First-principles data

Ru(0001) (clean surface), reaction Ru(acac)3 → C15H20O6Ru* + H* (by C-H scission; Ru(acac)3 = tris(acetylacetonato)ruthenium) at a full inhibitor layer of bis(dimethylamino)dimethylsilane (bound by SiMe2(NMe2)2 → SiC6H17N2* + ½ H2; 1.9 per nm²), less one molecule per cell,, supercell area of 1.57 nm²
functional: rev-vdW-DF2//r2SCAN+rVV10
remark: not checked against measurements; the top may be a constrained point on the way into the layer
ΔE‡ relative to the separated reactants: -0.21 eV
change in transition-state energy on inhibition, inhibited minus uninhibited, most favourable site on each surface: 2.68 eV

clean TiN(100) surface, MoCl5 adsorbed on a full inhibitor layer of benzoic acid (bound by PhCOOH → C7H5O2* + ½ H2; 5.6 per nm²), less one molecule per cell,, supercell area of 1.78 nm²
functional: transition-state theory on r2SCAN+rVV10
remark: not checked against measurements; each molecule is taken to wait as the bound ion; the adsorbed precursor is ionized, so this holds only at about one per cell; with estimated vibrations
Arrhenius activation energy for molecular desorption (400 °C): 1.92 eV
log10(ν_des / s⁻¹) for desorption of the intact molecule at 400 °C: 16.8
base-10 logarithm of the rate constant for desorption of the intact molecule in s⁻¹ at 250 °C: -1.7
base-10 logarithm of the rate constant for desorption of the intact molecule in s⁻¹ at 400 °C: 2.5
base-10 logarithm of the rate constant for desorption of the intact molecule in s⁻¹ at 550 °C: 5.1

bare W(110), bis(acetylacetonato)dioxomolybdenum adsorbed on a full inhibitor layer of bis(dimethylamino)dimethylsilane (bound by SiMe2(NMe2)2 → SiC4H12N* + C2H6N*; 1.3 per nm²), less one molecule per cell,, 1.48 nm² cell
functional: transition-state theory on r2SCAN+rVV10
remark: not checked against measurements; with estimated vibrations
Arrhenius activation energy for molecular desorption (250 °C): 6.27 eV
log10(ν_des / s⁻¹) for desorption of the intact molecule at 250 °C: 22.9
base-10 logarithm of the rate constant for desorption of the intact molecule in s⁻¹ at 150 °C: -51.9
base-10 logarithm of the rate constant for desorption of the intact molecule in s⁻¹ at 250 °C: -37.5
base-10 logarithm of the rate constant for desorption of the intact molecule in s⁻¹ at 350 °C: -27.9

a-HfO2 with an OH site density of 6.7 sites/nm², reaction O-H* + Y(MeCp)3 → O-Y(MeCp)2* + MeCpH (Y(MeCp)3 = tris(methylcyclopentadienyl)yttrium), supercell area of 1.19 nm²
functional: r2SCAN+rVV10
remark: one patch of a glass that a learned potential made
dTS(H–C) of the bond formed in the reaction: 1.35 Å
dTS(Y–O) of the bond formed in the reaction: 2.20 Å
dTS(O–H) of the bond cleaved in the reaction: 1.29 Å
smallest of the 5 scissile yttrium–carbon bond distances at the transition state: 2.70 Å
longest yttrium–carbon distance in the transition state among the 5 such bonds broken in the reaction: 3.83 Å
lower bound on the imaginary frequency along the reaction coordinate at the transition state: 971 1/cm